DFT results

Crystal	Symmetry	Theory	Density of states within about 0.2 eV of the Fermi energy [states/eV per atom]	Mean Fermi speed [10⁵ m/s]
tetragonal AlZr2Ti	P4/mmm	WC	1.054	3.344